Compound	Space group	Case	Theory	Result	experiment
BiLa2NO3TeTh2	Pmm2, no. 25	temperature: 300	Boltzmann equation in r²SCAN	directionally averaged lattice thermal conductivity κ_L at 300 K from the r2SCAN phonon BTE 5.91 W m-1 K-1; lattice thermal conductivity along the least conductive direction at 300 K (r2SCAN) 1.98 W m-1 K-1; lattice thermal conductivity anisotropy κ_max/κ_min at 300 K (r2SCAN) 4; mean relative phonon linewidth at 300 K (r2SCAN) 1.5 %; Wigner coherence term as a fraction of the total lattice thermal conductivity at 300 K (r2SCAN, Boltzmann transport) 3.00 %	-
Cu2TiSe3	Pmmn	temperature: 300	Boltzmann equation in r²SCAN+rVV10	directionally averaged lattice thermal conductivity κ_L at 300 K from the r2SCAN phonon BTE 2.83 W m-1 K-1; lattice thermal conductivity along the least conductive direction at 300 K (BTE, r2SCAN) 1.00 W m-1 K-1; ratio of κ_L in the most conductive direction to that in the least conductive at 300 K (Boltzmann transport, r²SCAN) 4.09; r2SCAN BTE mode-averaged phonon linewidth normalized by frequency at 300 K 2.80 %; Wigner coherence term as a fraction of the total lattice thermal conductivity at 300 K (r2SCAN, Boltzmann transport) 2.67 %	-
indium(III) sulfide	Fddd, no. 70	temperature: 300	Boltzmann equation in r²SCAN	directionally averaged lattice thermal conductivity κ_L at 300 K from the r2SCAN phonon BTE 1.18 W m-1 K-1; lattice thermal conductivity along the least conductive direction at 300 K (BTE, r2SCAN) 0.96 W m-1 K-1; ratio of κ_L in the most conductive direction to that in the least conductive at 300 K (Boltzmann transport, r²SCAN) 1.49; r2SCAN BTE mode-averaged phonon linewidth normalized by frequency at 300 K 5.62 %; Wigner coherence term as a fraction of the total lattice thermal conductivity at 300 K (r2SCAN, Boltzmann transport) 28.31 %	-
CsSnBi	C2221	temperature: 300	Boltzmann equation in r²SCAN	directionally averaged lattice thermal conductivity κ_L at 300 K from the r2SCAN phonon BTE 0.26 W m-1 K-1; lattice thermal conductivity along the least conductive direction at 300 K (BTE, r2SCAN) 0.25 W m-1 K-1; ratio of κ_L in the most conductive direction to that in the least conductive at 300 K (Boltzmann transport, r²SCAN) 1.05; r2SCAN BTE mode-averaged phonon linewidth normalized by frequency at 300 K 3.70 %; Wigner coherence term as a fraction of the total lattice thermal conductivity at 300 K (r2SCAN, Boltzmann transport) 12.32 %	-
spinel zinc cobaltite	-	temperature: 300, grain: 1000	Boltzmann equation in r²SCAN	directionally averaged lattice thermal conductivity κ_L at 300 K from the r2SCAN phonon BTE 57.82 W m-1 K-1; lattice thermal conductivity along the least conductive direction at 300 K (BTE, r2SCAN) 57.82 W m-1 K-1; ratio of κ_L in the most conductive direction to that in the least conductive at 300 K (Boltzmann transport, r²SCAN) 1.00; r2SCAN BTE mode-averaged phonon linewidth normalized by frequency at 300 K 0.32 %; Wigner coherence term as a fraction of the total lattice thermal conductivity at 300 K (r2SCAN, Boltzmann transport) 1.17 %; average lattice thermal conductivity at 300 K for a grain size of 1000 nm (BTE, r2SCAN) 43.96 W m-1 K-1	-
AlAsBeTe	R3m, no. 160	temperature: 300, grain: 20	Boltzmann equation in r²SCAN	directionally averaged lattice thermal conductivity κ_L at 300 K from the r2SCAN phonon BTE 56.05 W m-1 K-1; lattice thermal conductivity along the least conductive direction at 300 K (BTE, r2SCAN) 46.70 W m-1 K-1; ratio of κ_L in the most conductive direction to that in the least conductive at 300 K (Boltzmann transport, r²SCAN) 1.30; r2SCAN BTE mode-averaged phonon linewidth normalized by frequency at 300 K 0.33 %; Wigner coherence term as a fraction of the total lattice thermal conductivity at 300 K (r2SCAN, Boltzmann transport) 0.12 %; average lattice thermal conductivity at 300 K for a grain size of 20 nm (r2SCAN) 6.9 W m-1 K-1	-
WMoS4 (tungsten molybdenum sulfide)	P-3m1, no. 164	temperature: 300	Boltzmann equation in r²SCAN+rVV10	directionally averaged lattice thermal conductivity κ_L at 300 K from the r2SCAN phonon BTE 107.75 W m-1 K-1; mean relative phonon linewidth at 300 K (dispersion-corrected r2SCAN) 0.2 %; Wigner coherence term as a fraction of the total lattice thermal conductivity at 300 K (r2SCAN, Boltzmann transport) 0.16 %	-
yttrium orthoaluminate	Pnma, no. 62	temperature: 300, grain: 20	Boltzmann equation in r²SCAN	directionally averaged lattice thermal conductivity κ_L at 300 K from the r2SCAN phonon BTE 11.39 W m-1 K-1; lattice thermal conductivity along the least conductive direction at 300 K (BTE, r2SCAN) 9.99 W m-1 K-1; ratio of κ_L in the most conductive direction to that in the least conductive at 300 K (Boltzmann transport, r²SCAN) 1.24; r2SCAN BTE mode-averaged phonon linewidth normalized by frequency at 300 K 1.54 %; Wigner coherence term as a fraction of the total lattice thermal conductivity at 300 K (r2SCAN, Boltzmann transport) 5.33 %; average lattice thermal conductivity at 300 K for a grain size of 20 nm (r2SCAN) 4.1 W m-1 K-1	thermal conductivity = 11 W/(m K) (orthorhombic)
magnesium cobaltite	Fd-3m, no. 227	temperature: 300, grain: 1000	Boltzmann equation in r²SCAN	directionally averaged lattice thermal conductivity κ_L at 300 K from the r2SCAN phonon BTE 64.24 W m-1 K-1; lattice thermal conductivity along the least conductive direction at 300 K (BTE, r2SCAN) 64.24 W m-1 K-1; ratio of κ_L in the most conductive direction to that in the least conductive at 300 K (Boltzmann transport, r²SCAN) 1.00; r2SCAN BTE mode-averaged phonon linewidth normalized by frequency at 300 K 0.39 %; Wigner coherence term as a fraction of the total lattice thermal conductivity at 300 K (r2SCAN, Boltzmann transport) 1.68 %; average lattice thermal conductivity at 300 K for a grain size of 1000 nm (BTE, r2SCAN) 47.73 W m-1 K-1	-
hafnium germanate	I41/amd, no. 141	temperature: 300	Boltzmann equation in r²SCAN	directionally averaged lattice thermal conductivity κ_L at 300 K from the r2SCAN phonon BTE 12.93 W m-1 K-1; lattice thermal conductivity along the least conductive direction at 300 K (BTE, r2SCAN) 12.24 W m-1 K-1; ratio of κ_L in the most conductive direction to that in the least conductive at 300 K (Boltzmann transport, r²SCAN) 1.17; r2SCAN BTE mode-averaged phonon linewidth normalized by frequency at 300 K 1.38 %; Wigner coherence term as a fraction of the total lattice thermal conductivity at 300 K (r2SCAN, Boltzmann transport) 2.87 %	-
TlGa13Te20 (thallium gallium telluride)	R3, no. 146	temperature: 300	Boltzmann equation in r²SCAN+rVV10	directionally averaged lattice thermal conductivity κ_L at 300 K from the r2SCAN phonon BTE 0.60 W m-1 K-1; lattice thermal conductivity along the least conductive direction at 300 K (BTE, r2SCAN) 0.49 W m-1 K-1; ratio of κ_L in the most conductive direction to that in the least conductive at 300 K (Boltzmann transport, r²SCAN) 1.72; mean relative phonon linewidth at 300 K (dispersion-corrected r2SCAN) 1.8 %; relative coherence contribution to the lattice thermal conductivity at 300 K (dispersion-corrected r2SCAN) 18 %	-
BHS	P63mc, no. 186	temperature: 300, grain: 20	Boltzmann equation in r²SCAN+rVV10	directionally averaged lattice thermal conductivity κ_L at 300 K from the r2SCAN phonon BTE 66.97 W m-1 K-1; lattice thermal conductivity along the least conductive direction at 300 K (BTE, r2SCAN) 2.23 W m-1 K-1; ratio of κ_L in the most conductive direction to that in the least conductive at 300 K (Boltzmann transport, r²SCAN) 44.64; r2SCAN BTE mode-averaged phonon linewidth normalized by frequency at 300 K 0.77 %; Wigner coherence term as a fraction of the total lattice thermal conductivity at 300 K (r2SCAN, Boltzmann transport) 0.16 %; average κ_lat (r2SCAN+vdW, 300 K, grain size 20 nm) 13.8 W m-1 K-1	-